DFT results

orthorhombic Nb₁₁Ta (Immm) (+1% equibiaxial strain in (010)) was studied in BEEF-vdW, where its theoretical energy gap equals 0.00 eV. monoclinic ordered Cs₀.₅Rb₁.₅CuSn (Pm) was studied in HSE12s, where its theoretical energy gap equals 0.00 eV. In5P2Sb3 (Immm) was studied in GGA-PBEsol, where its atomic volume equals 24.5 Å³/atom. Cd5Pb3S7Te (Cm) was studied in MACE-MPA-0 (machine-learned potential) (remark: without LO-TO splitting), where its top zone-centre optical mode equals 262 cm⁻¹. Within GGA-PBEsol, Mg2InSbO6 (R3) is found to have an atomic volume of 11.3 Å³/atom. orthorhombic In₄AgNi₇ (Imm2) was studied in MACE-MPA-0 (machine-learned potential), where its atomic volume equals 14.8 Å³/atom. Within r²SCAN+D3(BJ), trigonal ordered In₀.₁₂₅Ga₀.₈₇₅Te₀.₂₅Se₀.₇₅ (P3m1) is found to have an enthalpy of formation of -0.57 eV/atom. Within HSEsol, HfMn2P2 (I4/mmm) is found to have a DOS within ~0.2 eV of EF of 0.388 states/eV per atom, a polycrystalline shear modulus in the Voigt-Reuss-Hill approximation of 130.4 GPa, a Hill-averaged Young's modulus of 332.6 GPa, a C11 of 428.9 GPa, a C12 of 153.3 GPa and a C13 of 161.1 GPa. tetragonal BiFeCu (P4/nmm) (under uniaxial strain of +1.6% in the [001] direction) was studied in GGA-PBEsol, where its lattice constant a equals 3.910 Å, its lattice parameter c equals 6.640 Å, its ρ equals 10.74 g cm⁻³, its average nearest-neighbour interatomic distance equals 2.617 Å, its shortest Cu nearest-neighbour distance equals 2.523 Å and its longest center-to-vertex distance in the Cu coordination polyhedron equals 2.979 Å. In2B4PSb5 (P3m1) (+1.5% biaxial strain in the (0001) plane, other dimensions held) was studied in r²SCAN+rVV10, where its DOS within ~0.4 eV of EF equals 0.316 states/eV per atom and its average in-plane normal stress (+ tensile, − compressive) equals 2.645 GPa. Within r²SCAN, tetragonal Mo₂TiSiN₂ (P4mm) is found to have an atomic volume of 12.1 Å³/atom. TiCoCu (I4mm) (+2.4% biaxial strain in the (001) plane, other dimensions held) was studied in GGA-PBEsol, where its average nearest-neighbour interatomic distance equals 2.529 Å, its shortest Ti nearest-neighbour distance equals 2.503 Å and its longest center-to-vertex distance in the Ti coordination polyhedron equals 3.106 Å. spinel Si₃N₄ (under uniaxial strain of +0.8% in the [110] direction) was studied in r²SCAN0, where its theoretical energy gap equals 5.81 eV. In experiments on unstrained Si3N4 (c (cubic), Fd-3m), the band gap is 4.8 eV. Sr2SnBi2 (Immm) was studied in PET-OMAD-S (machine-learned potential), where its K0 equals 35 GPa. Ag2Sn3 (P63/mmc) was studied in GGA-PBEsol, where its enthalpy of formation equals -0.01 eV/atom. Within r²SCAN, tetragonal BiLi₃O₄ (I4̄2m) is found to have an enthalpy of formation of -1.67 eV/atom.